First-principles data

rhombohedral Ga<sub>3</sub>Al<sub>2</sub>As<sub>2</sub>Sb<sub>3</sub> (space group R3m) by r²SCAN+D3(BJ) → ΔE<sub>f</sub> -0.33 eV/atom
trigonal Pb<sub>2</sub>SnS<sub>2</sub>Te (space group P-3m1) by HSE06 → ΔE<sub>f</sub> -0.42 eV/atom
hexagonal La-Pd-Sn compound LaPdSn (space group P6<sub>3</sub>/mmc) by PBEsol → ΔE<sub>f</sub> -0.88 eV/atom
orthorhombic NaLi<sub>2</sub>Se<sub>3</sub>S<sub>6</sub> (space group Imm2) by PBEsol+D3(BJ) (remark: doubtful: it includes the strain energy of another functional's geometry) → ΔE<sub>f</sub> -0.50 eV/atom
ZrPt2Se3Te3 (space group P3m1) by rVV10 → ΔE<sub>f</sub> -0.50 eV/atom
tetragonal Pt-Ni-Au compound Pt<sub>3</sub>Ni<sub>2</sub>Au (space group P4/mmm) by MS0 (remark: doubtful) → ΔE<sub>f</sub> -0.11 eV/atom
tetragonal strontium zirconium titanium nitride (Sr<sub>2</sub>ZrTiN<sub>4</sub>) (space group P4mm) by r²SCAN+SOC → ΔE<sub>f</sub> -1.58 eV/atom
monoclinic sodium copper hafnium telluride (Na<sub>2</sub>Cu<sub>2</sub>HfTe<sub>4</sub>) (space group C2/m) by HSE06 → ΔE<sub>f</sub> -0.78 eV/atom